r2SCAN+rVV10 predicts that the reaction HfCp(NMe2)3 → C11H22HfN3* + H* (by C-H scission; HfCp(NMe2)3 = (cyclopentadienyl)tris(dimethylamido)hafnium) at a full inhibitor layer of (dimethylamino)trimethylsilane (bound by SiMe3(NMe2) → SiC5H14N* + ½ H2; 1.9 per nm²), less one molecule per cell, on bare Ru(0001) (1.57 nm² cell) has a C–H distance between the reacting atoms in the transition state of 1.49 Å, a H–Ru distance between the reacting atoms in the transition state of 1.64 Å and a C–Ru distance between the reacting atoms in the transition state of 2.28 Å.
r2SCAN+rVV10 predicts that the reaction AlMe3 → C3H8Al* + H* (by C-H scission; AlMe3 = trimethylaluminium) at a full inhibitor layer of butanethiol (bound by BuSH → C4H9* + S* + ½ H2; 2.7 per nm²) on bare W(110) surface (supercell area of 1.48 nm²) (remark: the inhibitors move aside, over an unknown barrier) has a C–H distance between the reacting atoms in the transition state of 1.39 Å, a H–W distance between the reacting atoms in the transition state of 2.02 Å and a C–W distance between the reacting atoms in the transition state of 2.64 Å.
r2SCAN+rVV10 gives the reaction Mo(PhEt)2 → C16H19Mo* + H* (by C-H scission; Mo(PhEt)2 = bis(ethylbenzene)molybdenum) at a full inhibitor layer of acetylacetone (enol) (bound by Hacac → C5H7O2* + ½ H2; 3.3 per nm²) on bare Mo(110) surface (supercell area of 1.54 nm²) a C–H distance between the reacting atoms in the transition state of 1.55 Å, a H–Mo distance between the reacting atoms in the transition state of 1.92 Å and a C–Mo distance between the reacting atoms in the transition state of 2.71 Å.